According to r2SCAN+rVV10, the reaction NH3(g) → NH2* + H* (dissociative adsorption) at two bonded surface atoms (bare Ge and bare Ge) on otherwise H-saturated Ge(110) (periodic surface cell, 1.36 nm²) has a length of the newly formed N-Ge bond in the product of 1.86 Å and a length of the newly formed H-Ge bond in the product of 1.54 Å.